PET-OMAD-S (machine-learned potential) gives GaAl3InSb5 (Cm) a G_Hill of 25.83 GPa, a Hill Young's modulus EH of 65.85 GPa, an ω_max(Γ) of the simulation cell of 317.9 cm⁻¹, a mixing energy relative to GaAl4Sb5 and GaIn4Sb5 in the Imm2 structure of 3.104 meV per atom, a VRH Poisson's ratio of 0.275 and a hardness (Vickers, empirical estimate) of 3.900 GPa. PET-OMat-S (machine-learned potential) gives CoAl2 (P-3m1) a G_Hill of 40.86 GPa, a Hill Young's modulus EH of 107.7 GPa, an elastic tensor component C11 of 165.5 GPa, an elastic tensor component C12 of 85.62 GPa, an elastic tensor component C13 of 66.66 GPa and an elastic tensor component C33 of 131.6 GPa. PET-OMat-S (machine-learned potential) predicts that Sc6B2TlSn (Fm-3m) has a G_Hill of 61.87 GPa, a Hill Young's modulus EH of 148.9 GPa, an ω_max(Γ) of the simulation cell of 534.8 cm⁻¹, a mixing energy relative to Sc3BSn and Sc3BTl in the Pm-3m structure of -6.123 meV per atom, a VRH Poisson's ratio of 0.203 and a speed of sound (longitudinal, polycrystalline) of 5.762 km s⁻¹. PET-OMat-S (machine-learned potential) gives VWGe2Si2 (Cmmm) a G_Hill of 126.8 GPa, a Hill Young's modulus EH of 304.6 GPa, a VRH Poisson's ratio of 0.201, a speed of sound (longitudinal, polycrystalline) of 6.318 km s⁻¹, an aggregate shear-wave velocity VS of 3.865 km s⁻¹ and a θD from the mean sound velocity of 524.4 K. PET-MAD-S 1.6 (machine-learned potential) gives RuRh3Al4 (Im-3m) a G_Hill of 115.2 GPa, a Hill Young's modulus EH of 286.0 GPa, an ω_max(Γ) of the simulation cell of 346.8 cm⁻¹, a mixing energy relative to RhAl and RuAl in the Pm-3m structure of -39.47 meV per atom, a VRH Poisson's ratio of 0.242 and a speed of sound (longitudinal, polycrystalline) of 6.461 km s⁻¹. PET-OMat-S (machine-learned potential) gives In4AsP3 (Cm) a G_Hill of 29.40 GPa, a Hill Young's modulus EH of 74.77 GPa, an ω_max(Γ) of the simulation cell of 302.7 cm⁻¹ and a mixing energy relative to InP and InAs in the P63mc structure of 5.675 meV per atom. PET-OMAD-S (machine-learned potential) gives TaW2Mo2 (Fmm2) a G_Hill of 93.97 GPa and a Hill Young's modulus EH of 251.2 GPa. GGA-PBEsol gives Cu2InGaSe4 (I-42m) (remark: doubtful) a G_Hill of 25.02 GPa, a Hill Young's modulus EH of 66.79 GPa, a VRH Poisson's ratio of 0.335, a speed of sound (longitudinal, polycrystalline) of 4.190 km s⁻¹, an aggregate shear-wave velocity VS of 2.090 km s⁻¹ and a θD from the mean sound velocity of 246.4 K. SevenNet-l3i5+D3(BJ) (machine-learned potential) predicts that ordered ZnS0.8Se0.2 (R3m) has a G_Hill of 27.45 GPa, a Hill Young's modulus EH of 73.28 GPa, an elastic tensor component C11 of 113.2 GPa, an elastic tensor component C12 of 60.10 GPa, an elastic tensor component C13 of 47.30 GPa and an elastic tensor component C33 of 128.7 GPa. PET-OMAD-S (machine-learned potential) predicts that Ga2Al3As2Sb3 (Cm) has a G_Hill of 30.32 GPa and a Hill Young's modulus EH of 76.64 GPa. PET-OMat-S (machine-learned potential) gives Ag2CuAl2 (C2/m) a G_Hill of 23.08 GPa and a Hill Young's modulus EH of 64.06 GPa. GGA-PBEsol predicts that ordered LaBr0.5Cl2.5 (Pm) has a G_Hill of 18.27 GPa, a Hill Young's modulus EH of 46.66 GPa, an ω_max(Γ) of the simulation cell of 241.3 cm⁻¹, a mixing energy relative to LaCl3 and LaBr3 in the P63/m structure of 3.113 meV per atom, a VRH Poisson's ratio of 0.277 and a speed of sound (longitudinal, polycrystalline) of 3.761 km s⁻¹. GFN1-xTB (tight binding) gives In2Ga3AlAsP5 (Cm) a G_Hill of 33.21 GPa, a Hill Young's modulus EH of 86.02 GPa, an ω_max(Γ) of the simulation cell of 410.0 cm⁻¹, a VRH Poisson's ratio of 0.295, a hardness (Vickers, empirical estimate) of 5.014 GPa and a speed of sound (longitudinal, polycrystalline) of 5.258 km s⁻¹. GFN1-xTB (tight binding) predicts that Ga3AlAs2PSb (Pm) has a G_Hill of 29.02 GPa, a Hill Young's modulus EH of 75.23 GPa, an ω_max(Γ) of the simulation cell of 365.2 cm⁻¹ and a mixing energy relative to Ga3AlAs3Sb and Ga3AlP3Sb in the Pmm2 structure of -7.543 meV per atom. MACE-MPA-0+D3(BJ) (machine-learned potential) gives CdIn2Se3S (P1) a G_Hill of 14.71 GPa, a Hill Young's modulus EH of 38.48 GPa, an ω_max(Γ) of the simulation cell of 288.2 cm⁻¹, a mixing energy relative to CdIn2Se4 and CdIn2S4 in the I-4 structure of 4.168 meV per atom, a VRH Poisson's ratio of 0.308 and a speed of sound (longitudinal, polycrystalline) of 3.199 km s⁻¹. r²SCAN predicts that AlGaO3 (R3c) has a G_Hill of 132.5 GPa, a Hill Young's modulus EH of 336.6 GPa, an elastic tensor component C11 of 456.6 GPa, an elastic tensor component C12 of 177.1 GPa, an elastic tensor component C13 of 127.1 GPa and an elastic tensor component C33 of 427.3 GPa.